DFT results

A substitutional tungsten atom in cubic diamond (carbon) (charge -1, spin 1/2, about D2d symmetry, nucleus: C with 3 C at 1.50 Å and 1 W at 1.86 Å, 1.86 Å from the atom with the most spin, mean of 4 alike) was studied in PBEsol on HSE06 geometries, where its ¹³C isotropic hyperfine parameter a_iso equals -10.7 MHz, its dipolar ¹³C hyperfine coupling constant T (A∥ = a_iso + 2T) equals 0.72 MHz and its integrated spin magnetization in the atom's Voronoi volume equals 0.029 electrons.
Within DD-PBE0 on HSE06 geometries, substitutional calcium on the silicon site in 4H-silicon carbide (P6_3mc, #186) (4H polytype, charge +1, spin 3/2, on the quasi-cubic site of Si, about Cs symmetry, nucleus: C with 4 Si at 1.87 to 1.90 Å, 2.79 Å from the atom with the most spin, mean of 3 alike) (remark: a state with opposed spins is lower; the ground state is unsure) is found to have a ¹³C isotropic hyperfine parameter a_iso of 4.84 MHz, a dipolar ¹³C hyperfine coupling constant T (A∥ = a_iso + 2T) of 2.02 MHz and an integrated spin magnetization in the atom's Voronoi volume of 0.054 electrons.